Simulation summary

At the DFT (PBEsol) level, Ag2CaSrAs2 (#164) (remark: without LO-TO splitting) shows a highest phonon wavenumber at q = 0 (without LO–TO splitting) of 203 cm^-1.
At the PET-MAD-S 1.6 (machine-learned potential) level, Ti4TaRu3Al2 (P4mm) (remark: doubtful: it relaxed to a cell whose proportions differ from the given one's by over 8%; without LO-TO splitting) shows a highest phonon wavenumber at q = 0 (without LO–TO splitting) of 327 cm^-1.
According to MEAM (force field), Mn3Co (I4/mmm) (remark: without LO-TO splitting) has a highest phonon wavenumber at q = 0 (without LO–TO splitting) of 218 cm^-1.
According to DFT (PBEsol), IrCuK2H6 (#164) (remark: without LO-TO splitting) has a highest phonon wavenumber at q = 0 (without LO–TO splitting) of 1955 cm^-1.
According to r2SCAN meta-GGA, Sn4Au3 (#12) (remark: without LO-TO splitting) has a highest phonon wavenumber at q = 0 (without LO–TO splitting) of 143 cm^-1.
According to MACE-MPA-0 (machine-learned potential), Zr6NO2 (#58) (remark: without LO-TO splitting) has a highest phonon wavenumber at q = 0 (without LO–TO splitting) of 446 cm^-1.
According to DFT (PBEsol), Zn2LaBaSi2 (#164) (remark: without LO-TO splitting) has a highest phonon wavenumber at q = 0 (without LO–TO splitting) of 308 cm^-1.
According to DFT (PBEsol), AlPdMg2 (#194) (remark: without LO-TO splitting) has a highest phonon wavenumber at q = 0 (without LO–TO splitting) of 323 cm^-1.
According to rVV10, Pt2ZrSe5Te (#8) (remark: without LO-TO splitting) has a highest phonon wavenumber at q = 0 (without LO–TO splitting) of 248 cm^-1.
At the SevenNet-l3i5 (machine-learned potential) level, Mn5Fe2Ni3 (P4/mmm) (remark: without LO-TO splitting) shows a highest phonon wavenumber at q = 0 (without LO–TO splitting) of 280 cm^-1.
At the PET-OMAD-S (machine-learned potential) level, AuPtCaSr (#216) (remark: without LO-TO splitting) shows a highest phonon wavenumber at q = 0 (without LO–TO splitting) of 178 cm^-1.
According to MEAM (force field), Ni2Co3Fe (#12) (remark: without LO-TO splitting) has a highest phonon wavenumber at q = 0 (without LO–TO splitting) of 311 cm^-1.
According to rVV10, Pb2CaBr6 (#12) (remark: without LO-TO splitting) has a highest phonon wavenumber at q = 0 (without LO–TO splitting) of 211 cm^-1.
According to PET-MAD-S 1.6 (machine-learned potential), RaAs2O6 (#162) (remark: without LO-TO splitting) has a highest phonon wavenumber at q = 0 (without LO–TO splitting) of 712 cm^-1.
According to PET-OMat-S (machine-learned potential), VNbHf2N4 (#8) (remark: without LO-TO splitting) has a highest phonon wavenumber at q = 0 (without LO–TO splitting) of 646 cm^-1.
At the MEAM (force field) level, Al5Fe3 (#123) (remark: without LO-TO splitting) shows a highest phonon wavenumber at q = 0 (without LO–TO splitting) of 328 cm^-1.
According to MACE-MPA-0 (machine-learned potential), Y2ScAlO6 (P21/c) (remark: without LO-TO splitting) has a highest phonon wavenumber at q = 0 (without LO–TO splitting) of 652 cm^-1.
At the PET-OMat-S (machine-learned potential) level, Sc3GeS2 (#71) (remark: without LO-TO splitting) shows a highest phonon wavenumber at q = 0 (without LO–TO splitting) of 287 cm^-1.
According to SevenNet-0 (machine-learned potential), VTi2CN2 (#139) (remark: without LO-TO splitting) has a highest phonon wavenumber at q = 0 (without LO–TO splitting) of 504 cm^-1.
According to r2SCAN meta-GGA, MnFe4PtNi4 (P4mm) (remark: doubtful; without LO-TO splitting) has a highest phonon wavenumber at q = 0 (without LO–TO splitting) of 291 cm^-1.
According to DFT (PBEsol), W2Ti2CN (#119) (remark: without LO-TO splitting) has a highest phonon wavenumber at q = 0 (without LO–TO splitting) of 706 cm^-1.
According to PET-OMat-S (machine-learned potential), NaCaClBr2 (Cmcm) (remark: without LO-TO splitting) has a highest phonon wavenumber at q = 0 (without LO–TO splitting) of 224 cm^-1.
According to PET-OMat-S (machine-learned potential), InNi2Mg (#194) (remark: without LO-TO splitting) has a highest phonon wavenumber at q = 0 (without LO–TO splitting) of 307 cm^-1.
According to SevenNet-l3i5 (machine-learned potential), ZnAuFe (#129) (remark: doubtful: it relaxed to a cell whose proportions differ from the given one's by over 8%; without LO-TO splitting) has a highest phonon wavenumber at q = 0 (without LO–TO splitting) of 240 cm^-1.
At the DFT (PBEsol) level, InAl4As4Sb (R3m) (remark: without LO-TO splitting) shows a highest phonon wavenumber at q = 0 (without LO–TO splitting) of 370 cm^-1.
At the SevenNet-l3i5 (machine-learned potential) level, NbTaHf2O8 (#35) (remark: without LO-TO splitting) shows a highest phonon wavenumber at q = 0 (without LO–TO splitting) of 663 cm^-1.
According to DFT (PBEsol), PdTi2Si2 (#127) (remark: without LO-TO splitting) has a highest phonon wavenumber at q = 0 (without LO–TO splitting) of 476 cm^-1.
At the PET-OMat-S (machine-learned potential) level, Ni2PtSi4 (#166) (remark: without LO-TO splitting) shows a highest phonon wavenumber at q = 0 (without LO–TO splitting) of 365 cm^-1.
According to DFT (PBEsol), ordered Ag2Te0.5Se2.5 (#87) (remark: without LO-TO splitting) has a highest phonon wavenumber at q = 0 (without LO–TO splitting) of 176 cm^-1.
According to MACE-MPA-0 (machine-learned potential), FeAl5 (Pmma) (remark: without LO-TO splitting) has a highest phonon wavenumber at q = 0 (without LO–TO splitting) of 363 cm^-1.
At the PET-OMat-S (machine-learned potential) level, InCuAgMg (#216) (remark: without LO-TO splitting) shows a highest phonon wavenumber at q = 0 (without LO–TO splitting) of 207 cm^-1.
According to DFT (PBEsol), TiRhCoSn (F-43m) (remark: not the ground state; without LO-TO splitting) has a highest phonon wavenumber at q = 0 (without LO–TO splitting) of 210 cm^-1.